Computed values

[r2SCAN meta-GGA] Ca2CrWO6 (space group P21/c): magnetic moment per atom = 0.20 Bohr magnetons per atom
[r2SCAN meta-GGA] Ta5Nb7Re4Os4 (space group Pmmm): E_f = -0.38 eV per atom
[DFT (PBE)] Pb2Ge3O8 (space group C2/m): calculated lowest direct bandgap = 2.98 eV
[DFT (PBE)] Sn2OF5 (space group C2/m): magnetic moment per atom = 0.00 Bohr magnetons per atom
[DFT (PBE)] Na3Cu3As2 (space group R-3m): volume per atom = 20.0 A^3/atom
[HSE06 hybrid DFT] sodium beryllium phosphate (NaBePO4) (space group I-4): E_f = -2.57 eV per atom
[DFT (PBE)] hafnium(IV) fluoride (HfF4) (space group Cmcm): volumetric mass density = 7.23 g/cc, ΔE vs. competing phases = 50 meV/atom, cohesive energy E_c = 5.88 eV per atom; vs measured: HfF4 (C2/c): cohesive energy = 5.97 eV per atom (heats of formation); HfF4 (monoclinic, C2/c): density = 7.13 g/cm³
[r2SCAN meta-GGA] NiOsAs4 (space group P2/m): magnetic moment per atom = 0.00 Bohr magnetons per atom
[an estimate of Eu²⁺'s light (r2SCAN+U ΔSCF and a learned potential's force constants, scaled to measurement)] Ba2InTaO6 (space group Fm-3m): predicted 5d → 4f emission energy E_em of Eu²⁺ = 3.14 eV
[r2SCAN+rVV10] RbScTiO4 (space group P21/m): calculated lowest direct bandgap = 3.43 eV
[HSE06 hybrid DFT] LuAc2ScO6 (space group P21/c): volume per atom = 14.6 A^3/atom
[r2SCAN meta-GGA] BaCrO3 (space group I4/mcm): maximum local magnetic moment = 1.64 μ_B, magnetization = 0.00 T, energy gain of the FM state over the most stable alternative spin configuration = -45 meV per magnetic atom
[r2SCAN+U] Ni3Fe2GeO8 (space group R3m): magnetic moment per atom = 0.43 Bohr magnetons per atom
[r2SCAN meta-GGA] Li2Co2(PO4)(P2O7) (space group P1): maximum local magnetic moment = 2.94 μ_B, magnetization = 0.00 T, energy gain of the FM state over the most stable alternative spin configuration = -5 meV per magnetic atom
[r2SCAN meta-GGA] Li2Pd2O3 (space group P-1): magnetic moment per atom = 0.00 Bohr magnetons per atom
[r2SCAN meta-GGA] Ba2Mn4AsP3 (space group P4mm): E_f = -1.03 eV per atom
[r2SCAN+rVV10] orthorhombic copper(II) telluride: volumetric mass density = 6.99 g/cc, ΔE vs. competing phases = -18 meV/atom, cohesive energy E_c = 3.39 eV per atom, density of states at the Fermi energy = 0.35 per eV per atom; vs measured: density = 7.09 g/cm³ (orthorhombic, 298 K), cohesive energy = 578 kJ/mol (heats of formation)
[r2SCAN meta-GGA] KNdRu4P4 (space group P4/mmm) (remark: 4f moments left out): magnetic moment per atom = 0.00 Bohr magnetons per atom
[r2SCAN meta-GGA] TlTaO3 (space group Fd-3m): volumetric mass density = 9.50 g/cc, cohesive energy E_c = 6.19 eV per atom
[r2SCAN meta-GGA] K2FeS2F (space group P-3m1): volume per atom = 20.2 A^3/atom
[r2SCAN meta-GGA] Zr2FeAl3 (space group P6_3/mmc): maximum local magnetic moment = 2.65 μ_B, magnetization = 0.00 T, absolute DOS spin polarization at E_F = 0.0 %, energy gain of the FM state over the most stable alternative spin configuration = -115.3 meV per magnetic atom
[HSE06 hybrid DFT] HgF2 (space group Pnma): calculated energy band gap = 2.71 eV
[an independent-particle absorption spectrum (r2SCAN+D4, shifted to HSE06's gap)] arsenic(III) oxide (As2O3) (space group Fdd2), gap: HSE06, wavelength: 589, thickness: 500: calculated optical absorption edge minus bandgap = 0.28 eV, spread of the absorption onset energy E_onset between polarisations = 0.15 eV, optical absorption coefficient α at 589 nm = 0.00 per μm, maximum theoretical power conversion efficiency (PCE) of a solar absorber layer 500 nm thick = 0.0 %, refractive index n (λ = 589 nm) = 1.86, refractive-index anisotropy at 589 nm = 0.117; vs measured: As2O3 (claudetite, P21/c): size of the birefringence = 0.14 (greatest minus least index); As2O3 (phase not stated): refractive index = 1.755 (single crystal, at 589 nm)
[DFT (PBE)] ThSi2-type barium digermanide, compare: structure: band-gap energy calculated with the Perdew–Burke–Ernzerhof functional = 0.00 eV; vs measured: BaGe2 (orthorhombic, Pnma): band gap = 1.0 eV